Calculated properties

[r2SCAN] CdHgMgSe₃ (C222₁): computed band gap E_g = 1.0 eV
[PBEsol] Ba₃CaRu₂S₉ (P-3m1): E_form = -1.1 eV/atom
[r2SCAN] AsBi₂S₂ (C2/m): E_form = -0.3 eV/atom
[DD-PBE0] Cl₄CsH₂Rb (I422): computed band gap E_g = 8.6 eV
[DD-r²SCANH] BrClH₄Hg₂N₂ (Pmm2): computed band gap E_g = 4.4 eV
[MACE-MPA-0 (machine-learned potential)] AsCuMg (I4₁md): elastic constant C11 = 94.13 GPa, elastic constant C12 = 46.01 GPa, elastic constant C13 = 62.64 GPa, elastic constant C33 = 123.1 GPa, elastic constant C44 = -2.36 GPa
[r2SCAN] AuS (P2₁/c): bulk modulus K = 53 GPa
[PBEsol+DMFT] FeIrPt6 (I4/mmm), +2% biaxial strain in the (001) plane, other dimensions held: computed band gap E_g = 0.0 eV
[MS0] Mo₂Pt₂Se₇Te (P3m1): density of states within about 0.4 eV of the Fermi energy = 0.482 states/eV per atom
[r²SCAN+rVV10] CTe2 (Pbcn), at 2 GPa: computed band gap E_g = 0.2 eV
[SevenNet-l3i5 (machine-learned potential)] Co₆NbTi₅ (Cmmm): E_form = -0.4 eV/atom
[evGW0@r²SCAN] CaI₄In₂ (C2/m): computed band gap E_g = 3.7 eV
[PBEsol] BaCo₂O₆Pb (P-6m2), no spin: volume = 12 Å3/atom
[HSE06@PBE] Br₆GaK (P1), on the lattice of RbGaBr6: computed minimum direct energy gap = 3.439 eV
[TASK] F₃InNb (Pm-3m), on the lattice of VInF3 (remark: doubtful: a missing or small moment may come from starting with too little spin, or none): density of states within about 0.4 eV of the Fermi energy = 1.006 states/eV per atom
[PET-OMat-S (machine-learned potential)] Cd₂Se₃Te₃Zn₄ (P3m1): E_form = -0.5 eV/atom
[PET-OMat-S (machine-learned potential)] Ni₃PdPtZr (Cm), Cm order with 33% unlike pairs: E_form = -0.5 eV/atom
[HSEsol] SiTi₃ (Fm-3m): bulk modulus K = 149 GPa
[SCAN+rVV10] C₅HfMoSi₃ (P3m1): E_form = 0.0 eV/atom
[PBEsol+D3(BJ)] CuIn₂NaSe₄ (Ama2): E_form = -0.4 eV/atom
[rVV10] NbMn2Fe (P4/mmm): volume = 13 Å3/atom
[LDA] L10 MnPt (remark: doubtful: the run may have ended in a false, metastable or unconverged electronic or spin state): density of states within about 0.4 eV of the Fermi energy = 0.770 states/eV per atom, maximum spin magnetic moment on a single atom = 3.214 Bohr magnetons [experiment: ordered moment 4.3 μB (for Mn, atomically ordered)]
[r2SCAN] Ba₆HgIn₃Zn₂ (Immm), +6.75% shear strain between [010] and [100]: computed band gap E_g = 0.0 eV
[SCAN] Be₂MgS₃ (Cc): median optical transition energy E_med = 7.793 eV
[r2SCAN] MoNbW₅ (Fmm2), +2% biaxial strain in the (010) plane: computed band gap E_g = 0.0 eV
[PBEsol] AuCu₂GaS₄ (I-42m), -2% biaxial strain in the (001) plane: density of states within about 0.2 eV of the Fermi energy = 0.627 states/eV per atom, strain-induced change in total energy = 3.179 meV/atom, average in-plane stress (σ_xx + σ_yy)/2 (tensile > 0) = -1.329 GPa
[LDA] Cu₃Pt₄ (R3) (remark: doubtful: it includes the strain energy of another functional's geometry): E_form = -0.1 eV/atom
[PET-MAD-S 1.6 (machine-learned potential)] CaLaPS (R-3m): volume = 27 Å3/atom
[PET-OMAD-S (machine-learned potential)] rock-salt AsIn (Fm-3m), on the lattice of InP: longitudinal wave speed c_L in a polycrystal = 4.430 km s⁻¹, speed of sound (shear waves, polycrystal) = 1.988 km s⁻¹, Debye temperature Θ_D from the average sound velocity = 244.5 K [experiment: unstrained AsIn (F-43m): longitudinal speed of sound 4.2 km/s, transverse speed of sound 2.35 km/s, Debye temperature 250 K]
[WC] Ti3WCu2 (P4/mmm): volume = 15 Å3/atom
[MS-PBEl] NbZrCoSi2 (C2/m): computed band gap E_g = 0.0 eV
[PBEsol] PbSi (I-4m2): density of states within about 0.2 eV of the Fermi energy = 0.463 states/eV per atom, mean Fermi velocity ⟨v_F⟩ = 12.10 10⁵ m/s